DFT results

1. Tl4O5Te (I4/m): DFT-r2SCAN E_f -0.99 eV atom⁻¹